r²SCAN+U shifted to the HSE06 gap run on AgAlF6Ni (space group P-31c) finished: refractive index at long wavelengths = 1.47, electronic permittivity = 2.17, refractive index at 589 nm = 1.48, birefringence at long wavelengths = 0.013, birefringence at 589 nm = 0.014, Abbe number = 76
r²SCAN shifted to the HSE06 gap run on N4Th3 (space group R-3m) finished: refractive index at long wavelengths = 2.72, electronic permittivity = 7.37, refractive index at 589 nm = 2.89, birefringence at long wavelengths = 0.083, birefringence at 589 nm = 0.091, onset of direct absorption at 1 per μm = 3.13 eV
r²SCAN shifted to the HSE06 gap run on Ag4CdGe2S7 (space group Cc) finished: refractive index at long wavelengths = 2.50, electronic permittivity = 6.25, refractive index at 589 nm = 2.81, birefringence at long wavelengths = 0.062, birefringence at 589 nm = 0.135, onset of direct absorption at 1 per μm = 1.96 eV
r²SCAN shifted to the HSE06 gap run on Ca5O14Te3 (space group Cmce) finished: refractive index at long wavelengths = 1.85, electronic permittivity = 3.43, refractive index at 589 nm = 1.88, birefringence at long wavelengths = 0.006, birefringence at 589 nm = 0.004, Abbe number = 40
r²SCAN+rVV10 shifted to the HSE06 gap run on H (space group P6_3/mmc) finished: refractive index at long wavelengths = 1.20, electronic permittivity = 1.44, refractive index at 589 nm = 1.21, birefringence at long wavelengths = 0.101, birefringence at 589 nm = 0.105, Abbe number = 70 [experimental value: H2 (solid, P63/mmc): refractive index = 1.13 (at 514 nm, 4.4 K, parahydrogen)]
r²SCAN shifted to the HSE06 gap run on Rb2AuPuO6 (space group I4/mmm) finished: refractive index at long wavelengths = 2.51, electronic permittivity = 6.29, refractive index at 589 nm = 3.32, birefringence at long wavelengths = 0.691, birefringence at 589 nm = 1.780, onset of direct absorption at 1 per μm = 1.87 eV
r²SCAN+rVV10 shifted to the HSE06 gap run on C18H14AuCl2PS (space group P-1) finished: refractive index at long wavelengths = 1.92, electronic permittivity = 3.67, refractive index at 589 nm = 1.99, birefringence at long wavelengths = 0.205, birefringence at 589 nm = 0.241, Abbe number = 18
r²SCAN shifted to the HSE06 gap run on CuF6LiRu (space group Pc) finished: refractive index at long wavelengths = 2.02, electronic permittivity = 4.10, refractive index at 589 nm = 2.93, birefringence at long wavelengths = 0.286, birefringence at 589 nm = 0.939, onset of direct absorption at 1 per μm = 2.17 eV